Simulation summary

formula, space group, case, method, remark, result
alpha-Al₂O₃, "R-3c, #167", "Y_{Al}, charge +1, spin 1/2, about C1 symmetry, nucleus: O with 4 Al at 1.84 to 1.98 Å, 2.71 Å from the atom with the most spin", DD-PBE0 on HSE06 geometries, -, isotropic part of the ¹⁷O hyperfine tensor -3.82 MHz; ¹⁷O anisotropic HFCC A_aniso (A∥ = A_iso + 2A_aniso) -4.88 MHz; ¹⁷O quadrupolar coupling constant C_Q 2.28 MHz; Voronoi spin population of the atom 0.025 electrons
monoclinic HfO₂, "P2₁/c, #14", "Cu_{Hf}, charge -2, spin 1/2, about C1 symmetry, nucleus: O with 1 Cu at 1.91 Å and 2 Hf at 1.99 to 2.09 Å, 1.91 Å from the atom with the most spin", r2SCAN on HSE06 geometries, in a test radical the isotropic part was over 25% off the all-electron value, isotropic part of the ¹⁷O hyperfine tensor -46.4 MHz; ¹⁷O anisotropic HFCC A_aniso (A∥ = A_iso + 2A_aniso) -12.6 MHz
low quartz (SiO₂), -, "Oᵢ–Sn_{Si}, charge +2, spin 1, about C1 symmetry, nucleus: O with 2 Si at 1.61 to 1.62 Å, 2.82 Å from the atom with the most spin", DFT-HSE06, -, isotropic part of the ¹⁷O hyperfine tensor -1.04 MHz; ¹⁷O anisotropic HFCC A_aniso (A∥ = A_iso + 2A_aniso) -1.25 MHz; ¹⁷O quadrupolar coupling constant C_Q -5.37 MHz; quadrupolar asymmetry parameter η_Q 0.15; Voronoi spin population of the atom 0.010 electrons; PAW-sphere p spin population of the atom 0.009 electrons
monoclinic ZrO2, P21/c, "interstitial N, charge -2, spin 1/2, about C1 symmetry, nucleus: O with 4 Zr at 2.14 to 2.28 Å, 2.89 Å from the atom with the most spin", r2SCAN on HSE06 geometries, this charge is never the stable one; in a test radical the isotropic part was over 25% off the all-electron value, isotropic part of the ¹⁷O hyperfine tensor -4.65 MHz; ¹⁷O anisotropic HFCC A_aniso (A∥ = A_iso + 2A_aniso) -1.70 MHz